First-principles data

Q: What does r²SCAN give for a Si dangling bond (backed by two Si and one O) near the interface of SiO2 on Si(001) (model 3) (0.7 Å into the Si from interface 2, total charge +1, reaction: Si-H → bare Si + H in a nearby bond) (remark: one path at one site in one model; the same calculation in HSE06 missed its lab check)?
A: The energy of the transition state relative to the neutral passivated site alone and a hole at the valence edge of Si is 2.46 eV and the energy of the final state relative to the neutral passivated site alone and a hole at the valence edge of Si is 1.76 eV.